Simulation summary

r²SCAN+rVV10 gives K4BeP2 [R-3m] an effective mass of electrons of 0.34 mₑ. DFT-r2SCAN predicts that SrPd6Sn4 [P-6m2] has a L* (CIELAB colour) of 77, a CIELAB a* of 0.00, a b* value of 1 and a CIELAB chroma C* of 1. r²SCAN+rVV10 shifted to the HSE06 gap gives BiPS4 [P21/c] a refractive index at 589 nm nearly parallel to a* of 2.71, a refractive index n along [010] at λ = 589 nm of 2.93 and a principal index of refraction at λ = 589 nm with vibration direction 7° from c of 3.04. r²SCAN+rVV10 gives BaHfSe3 [Cmcm] a nearest-neighbour bond length d(Hf–Se) of 2.55 angstrom and a nearest-neighbour bond length d(Ba–Se) of 3.24 angstrom. DFT-r2SCAN predicts that Sr2Pd3GeSb4 [P-4m2] has a real part ε1 of the complex permittivity for 633 nm light of 2.1 and an imaginary permittivity ε″ at 633 nm of 12. GW (G0W0 from r²SCAN) gives ZnGa4As4S [R3m] a computed minimum direct band gap of 1.55 eV, a quasiparticle weight at the valence band maximum of 0.78, a Z factor at the conduction band edge of 0.79, a computed electronic band gap Eg with SOC included of 1.45 eV and a computed lowest direct energy gap with spin–orbit effects of 1.45 eV. DFT-r2SCAN gives Cs2ReO2F4 [C2/m] a net magnetization of 0.1 μ_B/atom. DFT-HSE06 gives Li2CaCdCl6 [R3] a computed minimum direct band gap of 5.79 eV and a computed electronic band gap Eg with SOC included of 5.71 eV.